Formula, Symmetry, Case, Method, Remark, Result
beta-trisilicon tetranitride, No. 176, "Fe substitutional on Si (Fe_{Si}), N↑ − N↓ equivalent to 4 μB at q = 0 and 5 μB at q = -1", HSE, the spin is unsure; may be a broken-symmetry spin state; such energies were too low in their lab check, vertical emission energy if radiative (electron capture at charge 0) 4.30 eV; vertical photoionization energy (hole release from charge 0) 1.47 eV
monoclinic hafnium(IV) oxide, No. 14, "pair made of a F substitutional on O and interstitial H (F_{O}–H_{i}), O site in a shell of 3 Hf, mean radius 2.08 Å, charge states -1 and -2 with net moments of 1 μB and 0 μB respectively, the -2 state being metastable", DD-r²SCAN, one charge is never the lowest (negative U); the host also self-traps holes; such values missed their lab check, vertical emission energy if radiative (hole capture at charge -2) 5.41 eV
gallium mononitride, -, "Re substitutional on Ga (Re_{Ga}), N↑ − N↓ equivalent to 0 μB at q = +4 and 1 μB at q = +3", HSE, an unsure charge correction; such energies were too low in their lab check, vertical emission energy if radiative (electron capture at charge +4) 2.39 eV; vertical photoionization energy (hole release from charge +4) 0.82 eV
4H-carborundum, -, "Re substitutional on Si (Re_{Si}), Si_h site, net magnetic moment 1 μB when the charge is 0 and 0 μB when it is -1", HISS, such values missed their lab check, vertical emission energy if radiative (electron capture at charge 0) 0.39 eV; vertical photoionization energy (electron release from charge -1) 0.91 eV; vertical emission energy if radiative (hole capture at charge -1) 2.77 eV; vertical photoionization energy (hole release from charge 0) 3.30 eV
alpha-aluminum(III) oxide, No. 167, "Se substitutional on O (Se_{O}), net spin moment: 1 μB for charge +3, 0 μB for charge +2, metastable defect configuration for charge +3", HISS, one charge is never the lowest (negative U); such values missed their lab check, vertical emission energy if radiative (electron capture at charge +3) 6.07 eV; vertical photoionization energy (electron release from charge +2) 9.20 eV; vertical emission energy if radiative (hole capture at charge +2) 0.24 eV; vertical photoionization energy (hole release from charge +3) 3.38 eV
elemental silicon, -, "pair made of a substitutional Bi dopant and a substitutional Zn dopant (Bi_{Si}–Zn_{Si}), N↑ − N↓ equivalent to 1 μB at q = 0 and 0 μB at q = -1", HISS, such values missed their lab check, vertical emission energy if radiative (electron capture at charge 0) 0.80 eV; vertical photoionization energy (electron release from charge -1) 1.13 eV; vertical emission energy if radiative (hole capture at charge -1) 0.29 eV; vertical photoionization energy (hole release from charge 0) 0.62 eV
diamond-cubic Ge, Fd-3m, "Bi on Ge's site next to a vacancy of Ge, net spin 1 μB at charge -2 and 0 μB at charge -3", DD-r²SCAN, depends on the cell's size; such values missed their lab check, vertical emission energy if radiative (electron capture at charge -2) 0.11 eV; vertical photoionization energy (electron release from charge -3) 0.18 eV; vertical emission energy if radiative (hole capture at charge -3) 0.52 eV; vertical photoionization energy (hole release from charge -2) 0.60 eV
monoclinic gallium sesquioxide, -, "C substitutional on O (C_{O}), O site in a shell of 3 Ga, mean radius 1.91 Å, charge states +3 and +2 with net moments of 1 μB and 0 μB respectively, the +2 state being metastable", HISS, it has rearranged away from the named sites; one charge is never the lowest (negative U); the host also self-traps holes; such values missed their lab check, vertical emission energy if radiative (hole capture at charge +2) 1.49 eV; vertical photoionization energy (hole release from charge +3) 5.16 eV
alpha-quartz silicon(IV) oxide, -, "pair made of a Mg substitutional on Si and interstitial H (Mg_{Si}–H_{i}), N↑ − N↓ equivalent to 1 μB at q = 0 and 0 μB at q = -1", r²SCAN, such energies were too low in their lab check, vertical emission energy if radiative (electron capture at charge 0) 4.33 eV; vertical photoionization energy (electron release from charge -1) 6.02 eV; vertical emission energy if radiative (hole capture at charge -1) 0.59 eV; vertical photoionization energy (hole release from charge 0) 2.28 eV
monoclinic zirconium(IV) oxide, No. 14, "Ge substitutional on Zr (Ge_{Zr}), N↑ − N↓ equivalent to 1 μB at q = +1 and 0 μB at q = 0", DD-r²SCAN, such values missed their lab check, vertical emission energy if radiative (electron capture at charge +1) 3.68 eV
wurtzite AlN, P63mc, "interstitial C, net spin 2 μB at charge 0 and 1 μB at charge -1, in a metastable form at charge 0", HISS, the spin is unsure; such values missed their lab check, vertical emission energy if radiative (electron capture at charge 0) 1.24 eV; vertical photoionization energy (electron release from charge -1) 3.68 eV; vertical emission energy if radiative (hole capture at charge -1) 2.94 eV; vertical photoionization energy (hole release from charge 0) 5.38 eV